We ran SOGGA on a neutral gallium-site vacancy (V$_{Ga}$) in intermetallic TiNb$_{2}$Ga$_{4}$ [#139] (vs. pure elements, 28 atoms/cell) (remark: doubtful: it includes the strain energy of another functional's geometry) and found that its formation enthalpy is 3.02 eV. We ran r²SCAN-L on a potassium atom occupying a europium lattice site (K$_{Eu}$) in intermetallic EuPt$_{4}$In [#216] (sublattice concentration 1/4) and found that its average DOS within approximately ±0.4 eV of the Fermi level is 1.222 states/eV per atom, its spin polarisation near the Fermi level is 69.29 %, its total spin moment m$_{s}$ of the cell is 19.89 μ_B and its maximum local spin moment is 6.384 μ_B.